Calculated properties

Calculations on the elementary step Ru(cyclo[CCHCHCHCH])(ads) → Ru(ads) + cyclo[CCHCHCHCH](ads) on the Ru(0001) surface with non-spin-polarized r²SCAN+rVV10//rev-vdW-DF2 (remark: the same calculation in rev-vdW-DF2 missed its lab check; these minima needn't be the lowest) yield a forward energy barrier measured from the nearest reactant-side minimum along the reaction path of 0.894 eV and an E$_a$,rev from the local minimum directly following the TS of 0.205 eV.